When a short-circuited W(110)/HfO2(001)/W(110) capacitor with a polar Pca2_1 film (8 cation planes thick, bcc W strained to fit the film, abrupt single-domain model, polarization counted from cubic fluorite, with 1/2 O added for each outermost cation at its top interface, polarized away from the top interface, at the interface that the polarization points toward) is calculated with r2SCAN+rVV10 (remark: not checked against measurements), the number of contacts from film O to electrode W, normalized by interface area is 8.9 per nm², the shortest contact distance between film O and electrode W atoms is 2.02 Å, the mean separation of film O and electrode W atoms in contact across the interface is 2.10 Å, the number of contacts from film Hf to electrode W, normalized by interface area is 29.3 per nm², the shortest contact distance between film Hf and electrode W atoms is 2.81 Å and the mean separation of film Hf and electrode W atoms in contact across the interface is 3.24 Å.

We ran r2SCAN+rVV10 on a shorted capacitor of polar (Pca21) Hf0.5Zr0.5O2 (001) between W(110) electrodes (8 cation planes thick, ordered alloy, bcc W strained to fit the film, single domain, polarization counted from cubic fluorite, with Sn in place of all the outermost cations at its top interface, polarized away from the top interface, at the interface that the polarization points away from) (remark: not checked against measurements; an interface reacted) and found that its number of contacts from film O to electrode W, normalized by interface area is 21.5 per nm², its shortest contact distance between film O and electrode W atoms is 1.98 Å, its mean separation of film O and electrode W atoms in contact across the interface is 2.09 Å, its number of contacts from film Sn to electrode W, normalized by interface area is 13.9 per nm², its shortest contact distance between film Sn and electrode W atoms is 2.81 Å and its mean separation of film Sn and electrode W atoms in contact across the interface is 3.16 Å.